compound, symmetry, system, method, remark, result
monoclinic HfO2, -, "selenium substituting for oxygen (Se_O), O site, CN = 4 (Hf), d_avg = 2.20 Å, M = 1 μB (q = +5), 0 μB (q = +4)", HISS, it has rearranged away from the named sites; one charge is never the lowest (negative U); an unsure charge correction; such values missed their lab check, vertical emission energy for radiative electron capture at charge state +5 5.12 eV
α-quartz SiO2, P3_221, "yttrium substituting for silicon (Y_Si), total spin moment of 1 μB in the 0 charge state and 0 μB in the -1 charge state", HISS, it has rearranged away from the named sites; such values missed their lab check, "vertical emission energy for radiative electron capture at charge state 0 3.70 eV; vertical excitation energy from the defect level to the CBM, initial charge state -1 8.22 eV; vertical photoluminescence energy for hole capture at charge -1 0.76 eV; vertical optical ionization energy, hole to the valence band, initial charge state 0 5.27 eV"
Si, -, "vacancy-selenium pair (V_Si–Se_Si), total spin moment of 1 μB in the +1 charge state and 2 μB in the 0 charge state", DD-r2SCAN, the spin is unsure; such values missed their lab check, "vertical emission energy for radiative electron capture at charge state +1 0.41 eV; vertical excitation energy from the defect level to the CBM, initial charge state 0 0.83 eV; vertical photoluminescence energy for hole capture at charge 0 0.32 eV; vertical optical ionization energy, hole to the valence band, initial charge state +1 0.74 eV"